Calculated properties

underdense amorphous InGaZnO$_4$ of density 5.24 g/cm³, Ga atom (bonded to 4 O at 1.80 to 1.94 Å), defect-free, quenched sample 2 / r²SCAN (remark: such values missed their lab check; a learned potential made the glass; the sign means little, as η is near 1) / quadrupole coupling C_Q of ⁷¹Ga: 20.5 MHz / field-gradient asymmetry η: 0.99